Simulation summary

| formula | space group | theory | average DOS within approximately ±0.4 eV of the Fermi level [states/eV per atom] |
|---|---|---|---|
| Ta4Nb7Mo | I4/mmm, No. 139 | LDA | 1.257 |
| ScTi5 | P-62m, No. 189 | r2SCAN+SOC | 1.057 |